First-principles data

* bare α-Al2O3(0001), ordered monolayer of the alcohol C4H10O (R-OH → RO* + H*, R = butyl, H* on a surface anion), 2.56 molecules per nm², 1 per cell: BEEF-vdW on rev-vdW-DF2 geometries (remark: this kind of calculation missed its lab check; such changes were mostly too negative) vacuum level shift ΔE_vac on coating, excluding band bending -0.47 eV
* bare Mo(110), ordered monolayer of the carboxylic acid C13H10O2 (R-COOH → RCOO* + ½ H2, R = biphenyl-4-yl), 4.09 molecules per nm², 2 per cell: rev-vdW-DF2 (remark: this kind of calculation missed its lab check; such changes were mostly too negative; a carboxylate has bent over, and binds through its carbon too) coating-induced work function change -0.94 eV